| crystal | system | method | remark | surface density of contacts between the film's Zn and the electrode's Co [per nm²] | shortest distance from a film zinc atom to an electrode cobalt atom [Å] | mean contact distance between the film's zinc and the electrode's cobalt atoms [Å] | surface density of contacts between the film's Zn and the electrode's Al [per nm²] | shortest distance from a film zinc atom to an electrode aluminum atom [Å] | mean contact distance between the film's zinc and the electrode's aluminum atoms [Å] |
|---|---|---|---|---|---|---|---|---|---|
| short-circuited MIM structure (insulator: wurtzite ZnO(0001), electrodes: CoAl(110)) | 8 cation planes thick, CsCl-type CoAl strained to fit the film, single domain, at the interface that the polarization points away from | r²SCAN+rVV10 | not checked against measurements; an interface reacted | 11.1 | 2.51 | 2.62 | 11.1 | 2.71 | 2.80 |